DFT results

Calculations on tetragonal Mg5ZnO6 in P4/mmm with PBEsol yield a shear modulus (Hill average) of 115.8 GPa, a Young's modulus (Hill average) of 281.6 GPa, an elastic constant C11 of 330.7 GPa, an elastic constant C12 of 61.75 GPa and an elastic constant C13 of 102.8 GPa.